DFT results

r²SCAN predicts that Cu at the coincidence interface of Ru(0001) with Ti(0001) (one solute atom per 1.01 nm², matched at 16:13 surface cells, rotated by 13.9°, Ti strained by 2.2% and 2.2%) (remark: this method missed its lab check; an idealized interface, with no sites tried inside the Ti; the conductor would break within itself first) has an effect of solute on work of separation, per solute atom, Rice-Wang (positive = cohesion-enhancing, negative = embrittling), Ru-side fracture surface carrying the solute of -0.29 eV and a change in the Griffith work of interfacial separation due to the solute (solute on the Ru fracture surface) of -0.05 J/m2.
rev-vdW-DF2 gives surface-bound CH3 on the mixed Si/Ti-terminated (0001) plane of Ti5Si3 (surface cell area 1.44 nm²) (remark: the program warned about an electronic state) an electron work function at a surface coverage of 8.3 nm⁻² of 3.99 eV and a layer-averaged Bader charge of the adsorbates at a surface density of 8.3 nm⁻² of -0.65 e.
RPBE-D3//r2SCAN+rVV10 predicts that AlMe2(OiPr) adsorbed on bare monoclinic HfO2(-111) (molecularly adsorbed at 0.76 per nm²) (remark: not checked against measurements; counts from the monomer, though the vapour can be largely dimers) has an adsorption energy, negative when adsorption is favourable of -2.81 eV.
r2SCAN+rVV10 gives an unsupported 6-cation-layer (100) slab cleaved from ferroelectric o-Hf0.5Zr0.5O2 (Pca21) (polar c axis, alternating Hf and Zr planes, 2 O adsorbed as peroxide on each surface per 26 Å² cell) (remark: not checked against measurements) an average metal–oxygen bond distance for O bonded to 3 cations at the negatively poled surface of 2.08 Å, a mean Bader charge on O atoms coordinated to 3 cations on the negatively poled surface of -1.30 e, an average metal–oxygen bond distance for O bonded to 4 cations at the negatively poled surface of 2.22 Å, a mean Bader charge on O atoms coordinated to 4 cations on the negatively poled surface of -1.36 e, a mean bond length of peroxide O bound to 1 cation (at the polarization's negative face) of 2.02 Å and a mean Bader charge of peroxide O bound to 1 cation (at the polarization's negative face) of -0.48 e.
CCSD(T)//ωB97X-D3(BJ) gives O atom loss from gaseous SO2H2 to form S(O)H2 (remark: not checked against measurements) a bond cleavage energy at 0 K of 4.34 eV.
rev-vdW-DF2//r2SCAN+rVV10 predicts that the etch step (*N)SiF3 + HCl(g) → *NH + SiClF3(g) (HCl breaking the last Si-N back bond; once the site has reacted with 2 HF) on amorphous Si3N4 with NH2 and NH surface densities of 4.3 and 4.3 nm⁻² (scission of the 1.67 Å bond at the Si with starting bonds Si-F 1.58, 1.58, 1.58 Å and Si-N 1.67 Å, in-plane cell area 1.16 nm²) (remark: r2SCAN+rVV10 missed its lab check on barriers; its edge-sharing tetrahedra may be unusually reactive; one patch of a glass that a learned potential made; one site of one small amorphous model; the surface is metastable, as it has a lower form) has a reaction barrier measured from the adsorbed initial state of 0.63 eV, a saddle-point energy relative to the separated-reactant asymptote of 0.36 eV, an E(TS) − E(adsorbed products) of 0.28 eV and an overall reaction barrier, taken as the greatest climb from any state to a later one on the energy profile including desorption of 0.66 eV.
PBEsol ΔSCF on r2SCAN+rVV10 geometries gives a Si atom (bonded to 2 F, and to O of the surface) of intact adsorbed SiF2 on amorphous Al2O3 with 7.2 OH groups/nm² (0.90 nm⁻² coverage) (remark: not checked against measurements; one small patch, and a learned potential made the glass; the surface is metastable, as it has a lower form; a bond of the surface opens) a Si 2p3/2 core-level shift with respect to Si bound to 2 F atoms in gaseous SiF2 of -3.11 eV.
r2SCAN+rVV10 predicts that the reaction Si-O + NH3 → Si-NH2 + H-O of one molecule with one Si-O bond in amorphous-phase MgSiO3 (representative scissile bond of 1.63 Å, attacked Si center 4-fold coordinated by O, departing O 2-fold by Si with a bond angle of 125°) (remark: barely checked against measurements; a learned potential made the glass; other bonds change too; probably about 0.2 eV too low, to judge by coupled cluster on molecules; the search is unsure in glasses with a metal; includes the molecule's move from another atom, where it may react more easily) has an ETS − E(lowest state of the molecule beside the bond) of 3.85 eV.
r2SCAN+rVV10//rev-vdW-DF2 predicts that adsorbed CCH2CHC on Ir(211) (remark: the same calculation in rev-vdW-DF2 missed its lab check) has an E_form using CH4 gas and H2 gas as references of 3.51 eV.
transition-state theory on r2SCAN+rVV10 gives the reaction Ge-H* + SiHCl3 → Ge-Cl* + SiH2Cl2 on Si0.5Ge0.5(100)(2×1) at 1 ML H coverage (one H on each dimer atom) (surface cell area 1.22 nm², p = 10 Pa) (remark: this method missed its lab check on sticking probabilities; one random arrangement of the alloy) a log10 of the net rate per site in s⁻¹ at 150 °C, ignoring competing reactions of -13.6, a log10 of the net rate per site in s⁻¹ at 250 °C, ignoring competing reactions of -10.9, a log10 of the net rate per site in s⁻¹ at 350 °C, ignoring competing reactions of -9.1 and a log10 of the net rate per site in s⁻¹ at 450 °C, ignoring competing reactions of -7.7.
r2SCAN+rVV10 predicts that atomic N adsorbed on amorphous SiO2 with 2.1 OSiMe3 and 2.1 OH per nm² (adsorbate density 0.69 nm^-2) (remark: not checked against measurements; distant slab atoms move, so it may depend on the cell's size; one small patch, and a learned potential made the glass; the surface is metastable, as it has a lower form; at best metastable, as a reacted form is lower in r2SCAN+rVV10; a bond of the surface opens) has an adsorption energy, negative when adsorption is favourable of -1.16 eV and an Ead referenced to 0.5 N2 of 3.64 eV.
r2SCAN+rVV10 predicts that an O dangling bond (backed by one Hf) near the interface of amorphous HfO2 on monolayer WS2 (1.4 Å into the amorphous HfO2 from interface 1, total charge 0, reaction: O-H + H′2 → O-H′ + HH′) (remark: one path at one site in one model; more than one step, with one saddle converged; only H's modes are counted, with one too many at the saddle; not checked against measurements) has a forward-barrier shift from zero-point motion with hydrogen of 0.030 eV, a zero-point energy contribution to the forward reaction barrier for deuterium of 0.021 eV, a zero-point vibrational energy correction to the reverse activation barrier, ordinary hydrogen (¹H) of 0.036 eV, a ZPE(transition state) − ZPE(final state) for deuterium of 0.026 eV, a zero-point energy contribution to ΔE of reaction, with hydrogen of -0.006 eV and a change in reaction energy due to zero-point energy, deuterated of -0.004 eV.
HISS + transition-state theory with r2SCAN prefactors predicts that V_O defect in amorphous InGaZnO4 with a low density of 5.53 g/cm³ (simulation cell of 168 atoms, sample ID 3) (remark: a learned potential made the glass; not checked against measurements; corrected for the glass's own relaxation) has a log10 defect diffusivity (cm²/s), 100 °C, EF at conduction band minimum, trapping at q = 0 of -26.0, a log10 defect diffusivity (cm²/s), 200 °C, EF at conduction band minimum, trapping at q = 0 of -20.3, a log10 defect diffusivity (cm²/s), 300 °C, EF at conduction band minimum, trapping at q = 0 of -16.5 and a log10 defect diffusivity (cm²/s), 400 °C, EF at conduction band minimum, trapping at q = 0 of -13.9.
r2SCAN+rVV10 gives tetragonal P42/nmc Hf0.5Zr0.5O2 with La substituting 6.25% of the cation sites and charge-compensating vacancies on 1.56% of the O sites (unstressed, disorder represented by a single Hf15Zr15La2O63 quasirandom cell) (remark: the tetragonal cell is distorted, and is tetragonal only on average) an effective coordination number of La of 7.0, an average first-shell bond length of La of 2.420 Å, an effective coordination number of Hf of 6.4, an average first-shell bond length of Hf of 2.125 Å, an effective coordination number of Zr of 6.8 and an average first-shell bond length of Zr of 2.160 Å.
r²SCAN gives a Zn atom (bonded to 4 O; 3.68 Å from the defect) at interstitial H (charge -1; as H on metal; nearest metals Zn at 1.6 Å, Zn at 1.7 Å, Zn at 2.7 Å, Zn at 3.0 Å and Zn at 3.0 Å) in amorphous In-Ga-Zn-O (In:Ga:Zn = 1:3:6) (remark: such values missed their lab check; a learned potential made the glass; usually not the lowest form at this charge) a ⁶⁷Zn NQCC (C_Q) of 21.1 MHz and an electric field gradient asymmetry parameter of 0.56.
ωB97M-V//ωB97X-D3(BJ) predicts that gaseous OF (name: oxygen monofluoride) has an energy change on structural relaxation of the cation after vertical ionization of -0.35 eV and an energy of the optimised anion relative to the vertically formed anion of -0.41 eV.
r²SCAN predicts that an added gallium atom in amorphous silicon oxycarbide with 9% C and no H (for q = +2, averaged over cells with only the lowest-energy site of each counted) (remark: the glass is a bond-switching model; charge or spin leaves the guest in some cells) has a Bader charge on the Ga atom of 1.24 e and a net magnetic moment (spin) of 1 μB.
r2SCAN+rVV10 on rescaled r2SCAN geometries gives the bound Br–vacancy pair, with the vacancy on the Ni site, in AlNi [Pm-3m, #221] (remark: not checked against measurements; the small cell strains the interstitial, raising its energy) a base-10 logarithm of the number of vacancies per host atom needed to bind half of the bromine atoms at 100 °C of -54.2, a base-10 logarithm of the number of vacancies per host atom needed to bind half of the bromine atoms at 400 °C of -30.1 and a base-10 logarithm of the number of vacancies per host atom needed to bind half of the bromine atoms at 800 °C of -18.9.
transition-state theory on optB88-vdW//r2SCAN+rVV10 gives the reaction Ru(chd)(CO)3 → Ru(chd)(CO)2* + CO* (Ru(chd)(CO)3 = tricarbonyl(1,3-cyclohexadiene)ruthenium) at a full inhibitor layer of acetylacetone (enol) (bound by Hacac → C5H7O2* + ½ H2; 2.5 per nm²) on Ru(0001) (clean surface) (surface cell area 1.57 nm², p = 10 Pa) (remark: not checked against measurements; from a constrained structure, not a true saddle; the inhibitors move aside, over an unknown barrier; the top may be a constrained point on the way into the layer; with estimated vibrations) an Arrhenius parameter Ea for the rate constant from the adsorbed state at 250 °C of 1.32 eV, a log10(k/s⁻¹) from the adsorbed state at 250 °C of -0.6, a log10(k_rev/s⁻¹) at 250 °C of -7.2 and a log10 of the fraction of impinging molecules that react at 250 °C of -11.1.
ωB97M-V//ωB97X-D3(BJ) predicts that gaseous NbF2⁻ (triplet, anion of: niobium difluoride) (remark: the singlet is spin-contaminated, so the true gap is probably about twice this) has a S–T gap E_singlet − E_triplet (without ZPVE) of 0.38 eV.
CCSD(T)//ωB97X-D3(BJ) gives the gas-phase dissociative ionization e⁻ + AlMe2(O2CH) → AlMe(O2CH) + CH3⁺ + 2 e⁻ (remark: not checked against measurements) a minimum energy thermochemically required for the reaction at 0 K of 13.51 eV.
LAK on r2SCAN geometries gives an In atom (bonded to 5 O; 3.84 Å from the defect) at an O vacancy (charge +2; the missing O was bonded to 1 In, 1 Ga and 2 Zn; nearest metals In at 2.3 Å, Zn at 2.4 Å, Zn at 2.5 Å, Ga at 3.1 Å and Zn at 3.2 Å) in amorphous In-Ga-Zn oxide (In:Ga:Zn = 4:1:1) (remark: such values missed their lab check, which had only other elements; a learned potential made the glass; includes a lasting rearrangement of the glass) a C_Q (e²qQ/h) of ¹¹⁵In of 87 MHz.
optB88-vdW on rev-vdW-DF2 geometries predicts that an ordered monolayer of the carboxylic acid C13H26O2 (R-COOH → RCOO* + ½ H2, R = dodecyl) on adsorbate-free Co(0001) surface (1-molecule cell, 4.76 molecules/nm²) (remark: not checked against measurements) has an energy change per molecule on reaction of the gas with the uncoated surface (negative if energy is released) of -2.50 eV.
GGA-PBEsol predicts that monoclinic P21/c Hf0.5Zr0.5O2 with 6.25% cation-site Y doping and 1.56% of O sites vacant for charge compensation (epitaxial constraint: polar phase (111), biaxial strain +1%, orientation of lowest energy for this phase, 1 SQS, Hf15Zr15Y2O63) (remark: not checked against measurements; the monoclinic phase is strongly distorted) has an εr^S (static, mean) of 29.5, an out-of-plane static dielectric constant at constant strain, long axis about 55° and twofold axis about 55° off the film normal, the normal lying in its acute angle of 25.9, a one third of the trace of the optical dielectric tensor of 5.03, a lowest principal static dielectric constant at constant strain of 19.4, an intermediate principal component of the static permittivity tensor (clamped) of 25.5 and a largest principal static dielectric constant at fixed strain of 43.5.